Simulation summary

| Crystal | Symmetry | Case | Functional | Remark | Result |
|---|---|---|---|---|---|
| a-InGaZnO4 at a low density of 5.53 g/cm³ | - | Zn atom (bonded to 4 O; 3.45 Å from the defect) at interstitial H (charge -1; as H on metal; nearest metals In at 1.8 Å, In at 2.0 Å, In at 3.3 Å, Zn at 3.4 Å and Ga at 3.4 Å) | LAK on r2SCAN geometries | such values missed their lab check; a learned potential made the glass; usually not the lowest form at this charge; the sign means little, as η is near 1 | C_Q (e²qQ/h) of ⁶⁷Zn 10.4 MHz |
| alpha-quartz SiO2 | P3_221 | C–H complex (C_O–H_i), ground-state configuration in each charge state | DFT (r2SCAN) | not checked against measurements | E(+/0) - E_VBM 0.76 eV; pressure coefficient of the (+1/0) charge transition level with respect to the valence band edge 42 meV/GPa; pressure coefficient of EC − ε(+1/0) 51 meV/GPa |
| ligand-exchange reaction Ir(acac)(CO)2 + SiCl4 → IrCl(CO)2 + SiCl3OC(CH3)(CHC(CH3)(O)) in the gas phase | - | acac: acetylacetonate | PW6B95-D3(BJ)//ωB97X-D3(BJ) | not checked against measurements | H(TS) − ΣH(isolated starting reactants) at 298 K for step 2 of 2 on the singlet path 38.8 kJ/mol |
| V_O near the Si4O5N2/Si(001) interface | - | 4.7 Å into the amorphous Si4O5N2 from interface 1, total charge 0, reaction: among the atoms of Si-Si + a free H atom, a step that forms Si-H | DFT (r2SCAN) | one path at one site in one model; a more direct path may be much lower; a doubtful saddle; no saddle lies above both ends; more than one step, with one saddle converged; not checked against measurements | Ea,rev 3.01 eV |
| polar orthorhombic (Pca21) HfO2 with Ni on 9.38% of the cation sites and compensating vacancies on 4.69% of the O sites | - | stress-free, one quasi-random Hf29Ni3O61 cell, lowest unconstrained path found for polarization reversal in 32 formula units | DFT (r2SCAN) | not checked against measurements; its saddle is one of uniform reversal | polarization switching barrier 32.4 meV per formula unit |
| bare W(110) | - | reaction MoO2Cl2 → MoOCl2* + O* at a full inhibitor layer of acetylacetone (enol) (bound by Hacac → C5H7O2* + ½ H2; 2.7 per nm²), 1.48 nm² cell | optB88-vdW//r2SCAN+rVV10 | not checked against measurements | ΔE, separated reactants → adsorbed products -2.59 eV |
| amorphous multicomponent oxide with In, Ga and Zn cations in a mole ratio of 5:1:6 | - | O atom (bonded to 1 In, 1 Ga and 1 Zn; 3.86 Å from the defect) at an O vacancy (charge +2; the missing O was bonded to 2 In and 1 Ga; nearest metals In at 2.2 Å, Ga at 2.5 Å, Zn at 3.2 Å, Zn at 3.3 Å and In at 3.3 Å) | DFT (r2SCAN) | not checked against measurements; a learned potential made the glass; includes a lasting rearrangement of the glass; without the cell's charged background, about 0.2 eV higher per unit of positive charge; with the core hole its sign may differ | O 1s BE shift (initial state only) vs. mean O BE of the defect-free film -0.20 eV; defect-induced initial-state shift in the O 1s binding energy of the same atom -0.11 eV |
| 4H-SiC | - | Mo dopant on a Si site, 4H polytype, quasi-cubic Si site, charge q = 0, spin moment 2 μB, defect density 1 × 10²⁰ cm⁻³, orientational average | r2SCAN + T-matrix and Boltzmann transport | this method missed its lab check; leaves out scattering by the defect's spin or reorientation | lattice thermal conductivity κL at room temperature in the mass-only approximation for defect scattering 192 W/(m·K); phonon thermal conductivity at room temperature with defect-induced force-constant changes but no mass difference 256 W/(m·K) |